compound & symmetry & method & average linear TEC at T = 100 K [10⁻⁶/K] & average linear TEC at T = 200 K [10⁻⁶/K] & average linear TEC at room temperature [10⁻⁶/K] & average linear TEC at T = 400 K [10⁻⁶/K] & average linear TEC at T = 500 K [10⁻⁶/K] & average linear TEC at T = 700 K [10⁻⁶/K] \\
\hline
CdZnTe$_{2}$ & No. 115 & r2SCAN+rVV10 & 4.3 & 6.5 & 7.1 & 7.2 & 7.3 & 7.4 \\